Computed values

SrNbNO2 (space group Ima2) by PET-OMAD-S (machine-learned potential) -> frequency of the lowest Γ-point optical mode (negative values denote imaginary frequencies) -73.03 1/cm
CaAgAs (space group P6₃mc) by r²SCANh -> calculated lowest direct band-gap energy E_dir 0.688 eV
BaLaCuO₄ (space group I4mm), +3% biaxial strain in the (001) plane by LDA -> average DOS within approximately ±0.2 eV of the Fermi level 0.238 states/eV per atom
SrSnSeO₆ (space group P312) by r2SCAN -> calculated density 5.137 g/cc, mean nearest-neighbour distance 1.921 Å, a 5.155 Å, c-axis lattice parameter 5.355 Å, average Se-site bond length (6 nearest neighbors) 1.813 Å
Y₃Ag₄InTe₈ (space group C2/m) by M05 -> calculated lowest direct band-gap energy E_dir 1.242 eV
LiHfIrGe (space group F-43m) by BEEF-vdW -> heat of formation -0.70 eV/atom
CdGaSbS (space group R3m) by HSE06 -> calculated electronic band gap 0.89 eV
Sn₂SiS₂Se₄ (space group P3m1), at 2 GPa by optB88-vdW -> atomic volume 22.7 Å^3/atom
BaAlGaPo₄ (space group I222) by HISS (remark: without LO-TO splitting) -> highest phonon wavenumber at q = 0 (without LO–TO splitting) 302 1/cm
CdHg₂Zn₂Te₅ (space group Imm2) by Stillinger-Weber (force field) (remark: without LO-TO splitting) -> highest phonon wavenumber at q = 0 (without LO–TO splitting) 267 1/cm
SrSnPbTe₃ (space group Imm2) by HSE06 -> calculated electronic band gap 1.36 eV
AlB₂N₃ (space group Imm2), at 5 GPa by r2SCAN -> atomic volume 7.2 Å^3/atom